DFT results

According to r2SCAN meta-GGA, CsRbCa2P2 (P4mm, no. 99) has a conduction-band effective mass of 0.30 m_e.
At the DFT (PBEsol) level, Ca2Zn3CdSe2Te4 (C2, no. 5) shows a conduction-band effective mass of 0.13 m_e.
According to HSE06 hybrid DFT, Cs4RbCuO2Se (P4/mmm, no. 123) has a conduction-band effective mass of 0.49 m_e.
According to DFT (PBEsol), Sr2HgMoO6 (I4/m, no. 87) has a conduction-band effective mass of 0.43 m_e.
At the HSE06 hybrid DFT level, MgAu2SnSe3Te (Cm, no. 8) shows a conduction-band effective mass of 0.10 m_e.
At the r2SCAN meta-GGA level, Ca4TaSbN6 (C2, no. 5) (remark: doubtful) shows a conduction-band effective mass of 0.52 m_e.
According to r2SCAN meta-GGA, CdZn3O4 (P-4m2, no. 115) has a conduction-band effective mass of 0.13 m_e.
At the rev-vdW-DF2 level, Rb2CaBrClI2 (Immm, no. 71) shows a conduction-band effective mass of 0.32 m_e.
According to TASK, Na2CuTaS4 (I-42m, no. 121) (remark: doubtful) has a conduction-band effective mass of 0.76 m_e.
At the r2SCAN meta-GGA level, SnPbGe2Si8 (P1) shows a conduction-band effective mass of 0.23 m_e.
According to HSE12, Ag2CdSiSSe3 (Cm, no. 8) has a conduction-band effective mass of 0.17 m_e.
According to r²SCAN+rVV10, HfSnGe2O8 (Pmmm) has a conduction-band effective mass of 0.30 m_e.
At the DFT (PBEsol) level, LuSc3S3O4 (Amm2, no. 38) (remark: doubtful: two programs disagree under PBEsol) shows a conduction-band effective mass of 0.33 m_e.
At the mBJ level, NaKPdC2 (P3m1, no. 156) shows a conduction-band effective mass of 0.40 m_e.
According to TASK, TaRuBi (F-43m, no. 216) has a conduction-band effective mass of 0.21 m_e.
According to rev-vdW-DF2, KSnF3 (P2_1/m, no. 11) has a conduction-band effective mass of 0.84 m_e.
At the DFT-LDA level, Hf2ThO3I6 (Cm, no. 8) shows a conduction-band effective mass of 0.40 m_e.
According to r2SCAN meta-GGA, BaHfN2 (I-42d, no. 122) (remark: doubtful) has a conduction-band effective mass of 0.84 m_e.
According to DFT-LDA, HfS2Br2 (P-1, no. 2) has a conduction-band effective mass of 2.09 m_e.
At the r2SCAN meta-GGA level, Ga4BP5 (R3m, no. 160) shows a conduction-band effective mass of 0.23 m_e.
At the r2SCAN meta-GGA level, YInSe2 (R3m, no. 160) shows a conduction-band effective mass of 0.49 m_e.
At the TM level, Ag2B2SSe3 (C2, no. 5) shows a conduction-band effective mass of 0.30 m_e.
According to r2SCAN meta-GGA, Al4AsSb3 (R3m) has a conduction-band effective mass of 0.14 m_e.
According to r²SCAN+D3(BJ), K3RbPd2O4 (Cm, no. 8) (remark: doubtful) has a conduction-band effective mass of 2.98 m_e.
According to v2-sregTM, AgZnSbO4 (I-4, no. 82) has a conduction-band effective mass of 0.27 m_e.
At the r2SCAN meta-GGA level, AgZn2BO4 (I-42m, no. 121) shows a conduction-band effective mass of 0.30 m_e.
At the r2SCAN meta-GGA level, Cs2Na2Cd2Te3Se (C2) shows a conduction-band effective mass of 0.21 m_e.
According to r2SCAN meta-GGA, CsNaCdO2 (C2/m) has a conduction-band effective mass of 0.32 m_e.
At the r²SCAN+SOC level, NaLiCdSnTe4 (I-4) (remark: doubtful) shows a conduction-band effective mass of 0.28 m_e.
According to DFT (PBEsol), LaSbO4 (C2/c, no. 15) has a conduction-band effective mass of 0.44 m_e.
According to DFT-LDA, YAsO2F2 (P-4m2, no. 115) has a conduction-band effective mass of 0.74 m_e.
At the r2SCAN meta-GGA level, AgCuAl2Te4 (I-42m, no. 121) shows a conduction-band effective mass of 0.14 m_e.